Simulation summary

crystal	symmetry	system	theory	remark	calculated band gap [eV]	experimental value
(110) ZrNbO₄ surface	I4₁md	t_film = 4.8 Å	r2SCAN	-	0.00	-
L12 Pt₃Sn	-	-	rSCAN	-	0.00	-
Cd₂Si	Fm3̄m	-	LDA	-	0.00	-
ordered InTe₀.₅Se₀.₅	Cm	-	r²SCAN+D3(BJ)	doubtful: it relaxed to a cell whose proportions differ from the given one's by over 8%	0.88	-
Sc3RuAg2	-	(110) film, about 9 Å thick (on the ordered crystal's own axes), with Mg for the outermost Ag	HSE12	-	0.00	-
Ti5As2S	Pbam	-	HSE06	-	0.00	-
FeNiSe4	P21/c	(001) surface, 11.5 Å film	HSE06	doubtful	0.39	-
TaPd₃	-	slab cut parallel to the (101̄0) plane, film thickness ca. 14 Å, Miller–Bravais indices {10-10} in the underlying hexagonal lattice	WC	-	0.00	-
InAl5P2As4	P1	-	M06-2X	-	3.90	-
(110) orthorhombic lanthanum orthotantalate surface	-	t_film = 11.4 Å	N12-SX	-	5.55	-
(100) ZrRuAl surface	Cmcm	t_film = 8.2 Å	optPBE-vdW	-	0.00	-
HfSn₂S₆	C2/m	-	r²SCAN+D3(BJ)	-	1.05	-
dialuminum triselenide	P3m1	2D form, 3 monolayers	HSE06+D3(BJ)	-	0.00	bulk Al2Se3 (defect wurtzite, P63mc): band gap = 3.1 eV (300 K)
La₄PtNiPd₂	Pmm2	-	r²SCAN+rVV10	-	0.00	-
Ta4WRu	-	(110) film, about 9 Å thick, with Co for the outermost Ru	HSE12s	-	0.00	-
silicon monotelluride	Cmc2₁	2D form, 2 monolayers	r²SCAN+D4	-	0.76	bulk SiTe (amorphous): optical gap = 1.24 eV (mobility edge to mobility edge transition, pump-probe reflectivity)